Li2WO4·H2O (space group P21)
functional: r2SCAN+rVV10
formation energy: -2.01 eV/atom

KLaFe2O6 (space group P4/mmm, tetragonal)
functional: r²SCAN
formation energy: -2.17 eV/atom

Ba2PdGe2O7 (space group C2/c, monoclinic)
functional: r²SCAN
net magnetic moment: 0.00 μB/atom

FeSbO4 (space group P21/c)
functional: r2SCAN+rVV10
spin polarisation of a current along its best direction: 0.0 %
largest altermagnetic splitting: 0.00 eV
mean altermagnetic splitting: 0.000 eV
lead of the best altermagnetic order over the best other: -3.4 meV per magnetic atom

RbCrCl3 (space group Cc, monoclinic)
functional: r2SCAN+U
largest altermagnetic splitting: 0.18 eV
mean altermagnetic splitting: 0.063 eV
lead of the best altermagnetic order over the best other: 13.9 meV per magnetic atom

LiLaMn5Ge4 (space group Cmmm, orthorhombic)
functional: r²SCAN
density: 5.88 g/cm³
energy above competing phases: 41 meV/atom
cohesive energy: 3.76 eV/atom
states at Fermi level: 0.46 per eV per atom

In3TaS4 (space group I-43m, cubic)
functional: r²SCAN
net magnetic moment: 0.00 μB/atom

Pa2Rh6B (space group P4/mmm)
functional: r²SCAN
volume: 15.4 Å³/atom